Crystal & Theory & Remark & E$_{TS}$ − E$_{IS}$, with the reactants adsorbed separately as the initial state [eV] \\
\hline
Al(CH3)3* + RhCl3* → Al(CH3)3Cl* + RhCl2* on RhAl(110) (Al/Rh termination) & optB88-vdW//rev-vdW-DF2 & the same calculation in rev-vdW-DF2 missed its lab check; close to its periodic image, so may depend on the cell's size; further bonds break past the saddle & 0.26 \\